Simulation summary

Rb2TeSe2 (Cmc21) / r²SCAN+rVV10 / average partial charge on rubidium by Bader partitioning 0.79 e / average partial charge on tellurium by Bader partitioning 0.16 e / average partial charge on selenium by Bader partitioning -0.87 e
monoclinic Gd$_2$SiO$_5$ (gadolinium oxyorthosilicate) (C2/c, #15) / DFT (r2SCAN) / average partial charge on gadolinium by Bader partitioning 2.21 e / average partial charge on silicon by Bader partitioning 3.31 e / average partial charge on oxygen by Bader partitioning -1.54 e
trigonal cesium potassium tin fluoride CsKSnF$_6$ (P312, #149) / DFT (r2SCAN) / average partial charge on cesium by Bader partitioning 0.95 e / average partial charge on potassium by Bader partitioning 0.91 e / average partial charge on tin by Bader partitioning 2.82 e / average partial charge on fluorine by Bader partitioning -0.78 e
orthorhombic yttrium iron boride YFe$_5$B$_2$ (Immm, #71) / DFT (r2SCAN) / average partial charge on yttrium by Bader partitioning 1.64 e / average partial charge on iron by Bader partitioning 0.06 e / average partial charge on boron by Bader partitioning -0.97 e
monoclinic FeSi (iron monosilicide) (C2/m, #12) / DFT (r2SCAN) / average partial charge on iron by Bader partitioning -0.18 e / average partial charge on silicon by Bader partitioning 0.18 e
orthorhombic La-Ag-Au compound La$_3$Ag$_9$Au$_2$ (Immm, #71) / DFT (r2SCAN) / average partial charge on lanthanum by Bader partitioning 1.60 e / average partial charge on silver by Bader partitioning -0.37 e / average partial charge on gold by Bader partitioning -0.75 e
tetragonal U-Rh-Sn compound U$_2$Rh$_2$Sn (P4/mbm, #127) / DFT (r2SCAN) / average partial charge on uranium by Bader partitioning 1.39 e / average partial charge on rhodium by Bader partitioning -1.20 e / average partial charge on tin by Bader partitioning -0.37 e
tetragonal Mg-Ir-Pd-Sn compound Mg$_2$Ir$_3$PdSn$_4$ (P-4m2, #115) / DFT (r2SCAN) / average partial charge on magnesium by Bader partitioning 1.59 e / average partial charge on iridium by Bader partitioning -1.56 e / average partial charge on palladium by Bader partitioning -0.49 e / average partial charge on tin by Bader partitioning 0.50 e